Task: estimate the r²SCAN result for neutral V_{Hg} (site 6 of 6) in CdHg₆Te₇ (Cm) (simulation box of 42 atoms).
Answer: mean outward displacement of first-shell atoms from the defect site -0.244 Å and maximum host-atom displacement 0.276 Å

Task: estimate the r²SCAN result for neutral Mg_{Ga} in ordered Mg₀.₇₅Zn₀.₂₅Ga (P1̄) (simulation box of 32 atoms).
Answer: mean outward displacement of first-shell atoms from the defect site 0.114 Å and maximum host-atom displacement 0.567 Å

Task: estimate the r²SCAN result for a neutral Cu-on-Ir antisite in IrAgCu6 (P4/mmm) (32-atom cell).
Answer: mean outward displacement of first-shell atoms from the defect site -0.026 Å and maximum host-atom displacement 0.032 Å

Q: What does PBEsol give for neutral V_{O} (next to 4 Eu) in pyrochlore Eu₂O₇Sn₂ (simulation box of 44 atoms)?
A: The mean outward displacement of first-shell atoms from the defect site is 0.092 Å and the maximum host-atom displacement is 0.093 Å.

Q: What does r²SCAN give for neutral Hg_{Cu} in Cu₂HgO₄ (I4₁/amd) (simulation box of 28 atoms)?
A: The mean outward displacement of first-shell atoms from the defect site is 0.279 Å and the maximum host-atom displacement is 0.302 Å.

Task: estimate the r²SCAN result for neutral V_{Ge} in BaGe₂IrRu (I4̄m2) (simulation box of 25 atoms).
Answer: mean outward displacement of first-shell atoms from the defect site -0.084 Å and maximum host-atom displacement 0.252 Å

Q: What does r²SCAN give for a neutral Sn vacancy (next to 1 Ge and 3 Si) in Sn3Ge3Si10 (Cm) (32-atom cell)?
A: The mean outward displacement of first-shell atoms from the defect site is -0.145 Å and the maximum host-atom displacement is 0.272 Å.

Task: estimate the r²SCAN result for neutral Mg_{Y} in LaMg₉Y₂ (C2/m) (simulation box of 36 atoms).
Answer: mean outward displacement of first-shell atoms from the defect site -0.002 Å and maximum host-atom displacement 0.102 Å

Task: estimate the PBEsol result for neutral V_{Cu} (3-fold site) in Cu₂MnO₆Te (R3) (simulation box of 40 atoms) (remark: doubtful).
Answer: mean outward displacement of first-shell atoms from the defect site 0.156 Å

Task: estimate the r²SCAN result for a neutral Tl vacancy (10-fold site) in Sr5Tl3 (Fmmm) (32-atom cell).
Answer: mean outward displacement of first-shell atoms from the defect site 0.111 Å and maximum host-atom displacement 0.127 Å

Q: What does r²SCAN give for neutral Sn_{Sc} (14-fold site) in Rh₂RuSc₄Sn (R3̄m) (simulation box of 32 atoms)?
A: The mean outward displacement of first-shell atoms from the defect site is -0.003 Å and the maximum host-atom displacement is 0.138 Å.

Task: estimate the r²SCAN+D3(BJ) result for neutral Cd_{Zn} (site 2 of 2) in CdO₄SnZn₂ (Pm) (simulation box of 32 atoms) (remark: doubtful: a label or description may not fit the structure that was computed).
Answer: mean outward displacement of first-shell atoms from the defect site 0.181 Å and maximum host-atom displacement 0.209 Å

Task: estimate the r²SCAN result for neutral Al_{Ga} in Al₆Ga₂Ru (P31m) (simulation box of 27 atoms).
Answer: mean outward displacement of first-shell atoms from the defect site 0.009 Å and maximum host-atom displacement 0.106 Å

Task: estimate the r²SCAN result for neutral V_{Ta} in 6H-Ba₃O₉SrTa₂ (simulation box of 30 atoms) (remark: doubtful: the cell, or its vacuum, may be too small for this result).
Answer: mean outward displacement of first-shell atoms from the defect site 0.434 Å and maximum host-atom displacement 1.002 Å

Q: What does r²SCAN give for neutral In_{Te} in In₃Te₃Y₁₀ (P6̄2m) (simulation box of 32 atoms)?
A: The mean outward displacement of first-shell atoms from the defect site is -0.019 Å and the maximum host-atom displacement is 0.076 Å.

Q: What does r²SCAN give for neutral V_{P} (site 4 of 4) in AsIn₆P₄Sb (C2) (simulation box of 36 atoms)?
A: The mean outward displacement of first-shell atoms from the defect site is -0.166 Å and the maximum host-atom displacement is 0.513 Å.

Q: What does r²SCAN give for neutral V_{Se} (next to 3 Ba and 3 La) in BaLa₂Se₃ (P3̄m1) (simulation box of 24 atoms)?
A: The mean outward displacement of first-shell atoms from the defect site is 0.015 Å and the maximum host-atom displacement is 0.042 Å.

Q: What does r²SCAN give for a neutral Al-on-Ni antisite (site 2 of 3) in CoPtNi3Al3 (Pm) (24-atom cell)?
A: The mean outward displacement of first-shell atoms from the defect site is 0.028 Å and the maximum host-atom displacement is 0.274 Å.

Q: What does r²SCAN give for neutral Bi_{Sc} (site 2 of 2) in BiSc₂Te (R3m) (simulation box of 28 atoms)?
A: The mean outward displacement of first-shell atoms from the defect site is 0.124 Å and the maximum host-atom displacement is 0.192 Å.

Q: What does r²SCAN give for a neutral Zr-on-Nb antisite in Zr3NbAl2C2 (P3m1) (32-atom cell)?
A: The mean outward displacement of first-shell atoms from the defect site is 0.040 Å and the maximum host-atom displacement is 0.135 Å.

Task: estimate the r²SCAN result for neutral V_{Hf} (site 3 of 3) in CHf₃N₄Zr₂ (R3m) (simulation box of 30 atoms).
Answer: mean outward displacement of first-shell atoms from the defect site 0.135 Å and maximum host-atom displacement 0.140 Å

Task: estimate the PBEsol result for neutral V_{Bi} in BiMnNa (P4/nmm) (simulation box of 24 atoms).
Answer: mean outward displacement of first-shell atoms from the defect site -0.386 Å and maximum host-atom displacement 0.530 Å

Task: estimate the HSE06 result for neutral V_{Al} (5-fold site) in Al₄O₁₁Y₄ (Pm) (simulation box of 38 atoms).
Answer: mean outward displacement of first-shell atoms from the defect site 0.105 Å and maximum host-atom displacement 0.294 Å

Task: estimate the r²SCAN result for neutral V_{N} (next to 3 Mg and 3 Mo) in MgMo₂N₄Zn (P3̄m1) (simulation box of 32 atoms).
Answer: mean outward displacement of first-shell atoms from the defect site 0.026 Å and maximum host-atom displacement 0.038 Å